When the Σ3(11-1)/(-1-15)[1-10] asymmetric tilt GB in bcc W is calculated with r2SCAN + Landauer transport (remark: this method missed its lab check), the specific resistance (resistance × area) is 1.21 fΩ m², the average electron reflection coefficient, incident from the (11-1) grain is 50.0 %, the average electron reflection coefficient, incident from the (-1-15) grain is 51.9 % and the Landauer conductance per unit cross-sectional area is 0.4209 ×10¹⁵ S/m². When the Σ39 (111) twist grain boundary in fcc Cu is calculated with r2SCAN + Landauer transport (remark: this method missed its lab check), the specific resistance (resistance × area) is 0.115 fΩ m², the mean electron reflectance is 11.4 % and the Landauer conductance per unit cross-sectional area is 0.9891 ×10¹⁵ S/m². We ran LAK + Landauer transport on the asymmetric 50.1° grain boundary (2 -3 0)/(-2 8 -7) (Σ39) in L12 Al3Sc (remark: the same calculation in r2SCAN missed its lab check on pure metals' clean boundaries) and found that its specific resistance (resistance × area) is 1.83 fΩ m², its average electron reflection coefficient, incident from the (2 -3 0) grain is 51.1 %, its average electron reflection coefficient, incident from the (-2 8 -7) grain is 51.0 % and its Landauer conductance per unit cross-sectional area is 0.2783 ×10¹⁵ S/m². When the hcp-Ru (32-52) twin GB is calculated with PBEsol + Landauer transport (remark: the same calculation in r2SCAN missed its lab check), the specific resistance (resistance × area) is 0.735 fΩ m², the mean electron reflectance is 53.0 % and the Landauer conductance per unit cross-sectional area is 0.7200 ×10¹⁵ S/m².